Calculated properties

| Formula | Symmetry | Theory | Remark | Formation energy referenced to the P42/mnm phases of ZnO and MgO [meV atom⁻¹] |
|---|---|---|---|---|
| MgZn3O4 | Amm2 | PBEsol+D3 | doubtful: it includes the strain energy of another functional's geometry | -3.861 |